Simulation summary

Compound & Case & Theory & Remark & IR intensity per cell from the dynamic dipole normal to the surface [km/mol] \\
\hline
bare Si(001) slab with the (2×1) reconstruction & band of the Ge-Si stretch of SiH3 bonded to Ge (mixed with the motion of the slab's own bonds; one mode per cell) at the reacting site after the step SiH4(g) → SiH3* + H* (at neighbouring atoms of two dimers in one row (bare Ge and bare Ge)), 2.4 nm² supercell & GGA-PBEsol & not checked against measurements; the product may have lower forms & 0.0 \\